Q: What does PET-OMAD-S (machine-learned potential) give for In4As3P (Pm-3m)?
A: The volume is 22 Å³/atom.

Q: What does MS1 give for TaMgGe (P4/nmm, #129)?
A: The volume is 18 Å³/atom.

Task: estimate the GGA-PBEsol result for InTl2ScCl6 (R3, #146) (-1.5% uniaxial strain along [1-100]).
Answer: volume 31 Å³/atom

Task: estimate the LDA result for NbGaBa2O6 (Fm-3m, #225).
Answer: volume 13 Å³/atom

Q: What does GGA-PBEsol give for CdBeGe2Sb4 (I-4, #82)?
A: The volume is 28 Å³/atom.

Task: estimate the HSE03 result for InV4SiC2 (P-6m2, #187).
Answer: volume 12 Å³/atom

Q: What does rVV10 give for PbPtS3Te (P3m1)?
A: The volume is 25 Å³/atom.

Q: What does PET-OMat-S+D3(BJ) (machine-learned potential) give for ordered W0.75Mo0.25S0.5Se1.5 (P3m1, #156)?
A: The volume is 19 Å³/atom.

Q: What does optB88-vdW give for Sr4Pd4Sb3As (Imm2)?
A: The volume is 27 Å³/atom.

Task: estimate the revTPSS result for AuPdLaCa (F-43m, #216).
Answer: volume 24 Å³/atom

Task: estimate the LDA result for GeSi2 (Imma, #74) (+0.5% uniaxial strain along [010]).
Answer: volume 21 Å³/atom

Q: What does AM05 give for ordered Mg0.5Cd0.25Zn0.25Se (Amm2, #38)?
A: The volume is 26 Å³/atom.